{"formula": "zinc oxide (ZnO)", "case": "O-site N (N_O), charge 0, spin 1/2, about Cs symmetry, nucleus: Zn with 3 O at 1.96 to 1.98 Å and 1 N at 2.01 Å, 2.01 Å from the atom with the most spin", "xc": "DD-PBE0 on HSE06 geometries", "remark": "its structure isn't quite that of the measured centre", "CQ(⁶⁷Zn) [MHz]": -10.3, "net spin within the atom's Voronoi cell [electrons]": 0.046}
{"formula": "IGZO (InGaZnO₄)", "sg": "No. 10", "case": "Zn–Zn complex (Zn_Ga–Zn_Ga), Ga and Zn ordered in rows, charge +1, spin 3/2, about Cs symmetry, nucleus: Zn with 4 O at 1.95 to 2.00 Å, part of the defect, 2.52 Å from the atom with the most spin", "xc": "PBEsol on HSE06 geometries", "remark": "a mean over unlike nuclei or directions", "CQ(⁶⁷Zn) [MHz]": 6.31, "net spin within the atom's Voronoi cell [electrons]": 0.031}